With LAK, we obtain for a neutral Pd vacancy (VPd) in CaPd$_{3}$S$_{4}$ in Pm$\bar{3}$n (supercell size: 32 atoms) a theoretical gap between the highest occupied and lowest unoccupied levels of 0.000 eV.

Calculations on a P atom occupying an O lattice site (PO) (site 3 of 3) in SiO$_{2}$ in Ama2 (1 of 24 replaced) with GGA-PBEsol yield a theoretical gap between the highest occupied and lowest unoccupied levels of 1.312 eV.

Calculations on a neutral Te antisite on the Hg site (TeHg) in Hg$_{2}$NiTeO$_{6}$ in R$\bar{3}$ (supercell size: 40 atoms) with B3LYP (remark: not the ground state) yield a theoretical gap between the highest occupied and lowest unoccupied levels of 1.508 eV, a total magnetic moment per cell of 8 Bohr magnetons and a highest spin moment of any atom of 1.728 Bohr magnetons.

Calculations on a Nd atom occupying a La lattice site (NdLa) in Ba$_{2}$LaNbO$_{6}$ in C2/m (1 of 4 replaced) with HSE yield a theoretical gap between the highest occupied and lowest unoccupied levels of 4.377 eV, a total magnetic moment per cell of 3 Bohr magnetons and a highest spin moment of any atom of 2.894 Bohr magnetons.

With GGA-PBEsol, we obtain for ordered PbS$_{0.5}$Se$_{0.5}$ in Pm a theoretical gap between the highest occupied and lowest unoccupied levels of 0.131 eV.

Calculations on a neutral Te-on-S antisite in InGaSTe in P-6m2 (32-atom cell) with rVV10 yield a theoretical gap between the highest occupied and lowest unoccupied levels of 0.000 eV.

With HSE, we obtain for a Si atom occupying an Al lattice site (SiAl) (next to 4 Sb) in In$_{2}$AlAsSb$_{2}$ in P3m1 (with 25% silicon) (remark: doubtful: the moment doesn't fit the electron count, so bands are partly filled on this k-mesh) a theoretical gap between the highest occupied and lowest unoccupied levels of 0.000 eV, a total magnetic moment per cell of 0.778 Bohr magnetons and a highest spin moment of any atom of 0.157 Bohr magnetons.

With DD-RSH-CAM, we obtain for a neutral Fe vacancy (VFe) in FeAsO$_{4}$ in C2 (supercell size: 24 atoms) a theoretical gap between the highest occupied and lowest unoccupied levels of 3.744 eV, a total magnetic moment per cell of 4 Bohr magnetons and a highest spin moment of any atom of 4.288 Bohr magnetons.

Calculations on a neutral Sb vacancy (VSb) (site 1 of 3) in InAl$_{5}$P$_{3}$Sb$_{3}$ in P3m1 (supercell size: 48 atoms) with HISS yield a theoretical gap between the highest occupied and lowest unoccupied levels of 0.000 eV.

With TM, we obtain for Tl substituting for Sn (site 1 of 5) in Sn5Ge2Si5 in P1 (1 in 10) a theoretical gap between the highest occupied and lowest unoccupied levels of 0.000 eV.

Calculations on FeCuO3 in R-3 with r²SCAN (remark: not the ground state) yield a theoretical gap between the highest occupied and lowest unoccupied levels of 0.000 eV.

With DFT-LDA, we obtain for Bi substituting for Sn (site 1 of 2) in Ba4Sn3O10 in I4/mmm (1 in 6) a theoretical gap between the highest occupied and lowest unoccupied levels of 0.000 eV.

With DD-RSH-CAM, we obtain for a Co atom occupying a Nb lattice site (CoNb) in rhombohedral perovskite KNbO$_{3}$ (1 of 7 replaced) a theoretical gap between the highest occupied and lowest unoccupied levels of 0.000 eV, a total magnetic moment per cell of 6 Bohr magnetons and a highest spin moment of any atom of 3.409 Bohr magnetons.

With HSE, we obtain for a Ca atom occupying a Hg lattice site (CaHg) in zinc-blende HgSe (1 of 16 replaced) a theoretical gap between the highest occupied and lowest unoccupied levels of 0.069 eV.

With DFT-LDA, we obtain for SrPdTe in P6$_{3}$/mmc a theoretical gap between the highest occupied and lowest unoccupied levels of 0.000 eV.

Calculations on an Al atom occupying a Ge lattice site (AlGe) (site 2 of 2) in Ge$_{2}$Bi$_{2}$Te$_{5}$ in R3m (1 of 8 replaced) with HSE yield a theoretical gap between the highest occupied and lowest unoccupied levels of 0.039 eV, a total magnetic moment per cell of 1 Bohr magnetons and a highest spin moment of any atom of 0.149 Bohr magnetons.